Computed values

## ordered Si₀.₂₅Ge₀.₇₅O₂ (C2)
LDA results
remark: doubtful: it includes the strain energy of another functional's geometry
energy of mixing from SiO2 and GeO2 in the P41212 structure: 6.668 meV/atom